First-principles data

gaseous Al(OiPr)2, name: diisopropoxoaluminium by CCSD(T)//ωB97X-D3(BJ) (remark: not checked against measurements) -> vertical ionization energy 7.79 eV, adiabatic ionization energy (the cation is rearranged) 6.52 eV, vertical electron affinity 1.11 eV, adiabatic electron affinity 1.63 eV, anion vertical detachment energy 2.02 eV
gaseous Ir(OH)3, name: trihydroxoiridium by ωB97M-V//ωB97X-D3(BJ) (remark: not checked against measurements) -> vertical ionization energy 8.92 eV, adiabatic ionization energy 8.71 eV, vertical electron affinity 0.37 eV, adiabatic electron affinity 1.43 eV
gaseous SiH2F2, name: difluorosilane by PBE0-D3(BJ)//ωB97X-D3(BJ) -> vertical ionization energy 12.64 eV, adiabatic ionization energy 11.87 eV
gaseous TeCl(SMe), name: chloro(methanethiolato)tellurium by B2GP-PLYP-D3(BJ)//ωB97X-D3(BJ) (remark: not checked against measurements) -> vertical ionization energy 8.50 eV, adiabatic ionization energy 8.24 eV, vertical electron affinity 0.50 eV, adiabatic electron affinity 1.84 eV, anion vertical detachment energy 3.20 eV
gaseous S2Cl2, name: disulfur dichloride by CCSD(T)//ωB97X-D3(BJ) -> vertical ionization energy 10.00 eV, adiabatic ionization energy 9.40 eV, adiabatic electron affinity 2.04 eV
gaseous Ru(CO)3(NH3), name: amminetricarbonylruthenium by PBE0-D3(BJ)//ωB97X-D3(BJ) (remark: not checked against measurements) -> vertical ionization energy 7.49 eV, adiabatic ionization energy 6.75 eV, vertical electron affinity 0.45 eV, adiabatic electron affinity 0.67 eV, anion vertical detachment energy 1.26 eV
gaseous V(SiH3)3, name: tris(silyl)vanadium by B2GP-PLYP-D3(BJ)//ωB97X-D3(BJ) (remark: not checked against measurements; spin-contaminated) -> vertical ionization energy 7.12 eV, adiabatic ionization energy (the cation is rearranged) 5.64 eV, vertical electron affinity 0.96 eV, adiabatic electron affinity 2.57 eV
gaseous ScCl2Br, name: bromodichloroscandium by r²SCAN-D4//ωB97X-D3(BJ) (remark: not checked against measurements) -> vertical ionization energy 10.53 eV, adiabatic ionization energy 10.25 eV, vertical electron affinity 1.67 eV, adiabatic electron affinity 1.89 eV, anion vertical detachment energy 2.13 eV
gaseous CuEt, name: ethylcopper by B2GP-PLYP-D3(BJ)//ωB97X-D3(BJ) (remark: not checked against measurements) -> vertical ionization energy 8.42 eV, adiabatic ionization energy 8.16 eV, vertical electron affinity 0.27 eV, adiabatic electron affinity 0.31 eV, anion vertical detachment energy 0.35 eV
gaseous InF(NH2), name: amidofluoroindium by CCSD(T)//ωB97X-D3(BJ) (remark: not checked against measurements) -> vertical ionization energy 8.74 eV, adiabatic ionization energy 7.77 eV, vertical electron affinity 2.07 eV, adiabatic electron affinity 2.45 eV, anion vertical detachment energy 2.76 eV
gaseous SbH2(NEtMe), name: (ethylmethylamido)dihydridoantimony by PBE0-D3(BJ)//ωB97X-D3(BJ) (remark: not checked against measurements) -> vertical ionization energy 7.98 eV
gaseous ZnCpMe, name: (cyclopentadienyl)(methyl)zinc by r²SCAN-D4//ωB97X-D3(BJ) (remark: not checked against measurements) -> vertical ionization energy 8.47 eV, adiabatic ionization energy (the cation is rearranged) 7.98 eV
gaseous ZrCl2(NMe2), name: dichloro(dimethylamido)zirconium by PBE0-D3(BJ)//ωB97X-D3(BJ) (remark: not checked against measurements) -> vertical ionization energy 6.90 eV, adiabatic ionization energy 6.78 eV, vertical electron affinity 0.60 eV, adiabatic electron affinity 0.67 eV, anion vertical detachment energy 0.71 eV
gaseous SiEt3Cl, name: chlorotriethylsilane by B2GP-PLYP-D3(BJ)//ωB97X-D3(BJ) (remark: not checked against measurements) -> vertical ionization energy 9.89 eV, adiabatic ionization energy 9.06 eV
gaseous CCl3Br, name: bromotrichloromethane by r²SCAN-D4//ωB97X-D3(BJ) (remark: this method's mean absolute error is over its lab check's limit) -> vertical ionization energy 10.35 eV
gaseous AlCl3(PH3), name: trichloro(phosphine)aluminium by r²SCAN-D4//ωB97X-D3(BJ) (remark: not checked against measurements) -> vertical ionization energy 10.24 eV, adiabatic electron affinity 0.91 eV, anion vertical detachment energy 2.14 eV
gaseous HCOOH, name: formic acid by ωB97M-V//ωB97X-D3(BJ) -> vertical ionization energy 11.44 eV, adiabatic ionization energy 11.14 eV
gaseous As(NH2)2, name: diamidoarsenic by CCSD(T)//ωB97X-D3(BJ) (remark: not checked against measurements) -> vertical ionization energy 6.97 eV, adiabatic ionization energy 6.35 eV, adiabatic electron affinity 0.66 eV, anion vertical detachment energy 0.98 eV
gaseous AlMe2(NEt2), name: (diethylamido)dimethylaluminium by PBE0-D3(BJ)//ωB97X-D3(BJ) -> vertical ionization energy 7.79 eV
gaseous CrOCl2, name: dichlorooxochromium by B2GP-PLYP-D3(BJ)//ωB97X-D3(BJ) (remark: not checked against measurements; spin-contaminated) -> vertical ionization energy 11.36 eV, adiabatic ionization energy 10.78 eV, vertical electron affinity 2.38 eV, adiabatic electron affinity 2.88 eV
gaseous InO, name: indium monoxide by PBE0-D3(BJ)//ωB97X-D3(BJ) (remark: not checked against measurements) -> vertical ionization energy 8.98 eV, adiabatic ionization energy (the cation is in loosely held pieces) 8.88 eV, vertical electron affinity 1.81 eV, adiabatic electron affinity 2.06 eV, anion vertical detachment energy 2.10 eV
gaseous SiMe(NC4H8), name: methyl(pyrrolidino)silicon by CCSD(T)//ωB97X-D3(BJ) (remark: not checked against measurements) -> vertical ionization energy 7.89 eV, adiabatic ionization energy 7.49 eV
gaseous Co(O2CH), name: (formato)cobalt by B2GP-PLYP-D3(BJ)//ωB97X-D3(BJ) (remark: not checked against measurements; spin-contaminated; an electronic state is unsure) -> vertical ionization energy 7.46 eV, adiabatic ionization energy 7.26 eV, vertical electron affinity 1.20 eV, adiabatic electron affinity (the anion is rearranged) 1.56 eV, anion vertical detachment energy (the anion is rearranged) 2.03 eV
gaseous Si2F6, name: hexafluorodisilane by ωB97M-V//ωB97X-D3(BJ) -> vertical ionization energy 12.95 eV, adiabatic ionization energy 11.58 eV, adiabatic electron affinity 0.61 eV